{"compound": "tetragonal ZrTiAgCu", "space_group": "P4mm, #99", "method": "BEEF-vdW", "atomic volume [Å³ per atom]": 17.7}
{"compound": "cubic Cu7Ag", "space_group": "Fm-3m, #225", "method": "DFT-PBEsol", "mean density of states in a window of roughly ±0.2 eV centred on EF [states/eV per atom]": 0.317, "VRH shear modulus G [GPa]": 59.72, "VRH Young's modulus [GPa]": 159.2, "C11 [GPa]": 201.1, "C12 [GPa]": 137.8, "C44 [GPa]": 91.27}
{"compound": "orthorhombic In2BiO2", "space_group": "Fmmm, #69", "method": "OFR2", "atomic volume [Å³ per atom]": 18.8}
{"compound": "YTaN2", "space_group": "P63/mmc", "method": "r2SCAN+SOC", "E_f [eV atom⁻¹]": -1.64}